Calculated properties

Task: estimate the PET-OMAD-S (machine-learned potential) result for W$_2$TaB$_6$ in R$\bar{3}$m, No. 166 (-0.5% uniaxial deformation along [11$\bar{2}$0]) (remark: without LO-TO splitting).
Answer: highest zone-center phonon 890 cm-1

Task: estimate the DFT (r2SCAN) result for Ag$_3$Y$_2$ in I4/mmm, No. 139.
Answer: calculated band gap 0.00 eV

Task: estimate the DFT (LDA) result for WS$_3$ in P6/mmm, No. 191.
Answer: calculated band gap 0.00 eV

Task: estimate the r2SCAN+D3(BJ)-ATM result for Sr$_2$NF in Fd$\bar{3}$m, No. 227.
Answer: electron effective mass 0.39 m_e